Simulation summary

## calcium beryllium germanide CaBe2Ge2 in P4/nmm, (100) facet, t_film = 3.9 Å
WC results
work function Φ: 3.78 eV